Computed values

GeO₂ [P3̄m1, no. 164]
functional: rigid-ion Morse (force field)
remark: doubtful: it includes the strain energy of another functional's geometry
relative energy (rutile phase = 0): 649.3 meV per atom

beta-quartz SiO₂
functional: PBEsol
relative energy (rutile phase = 0): -53.66 meV per atom

γ-MgH2 [Pbcn], started as Pbcn
functional: PBEsol
relative energy (rutile phase = 0): -2.13 meV per atom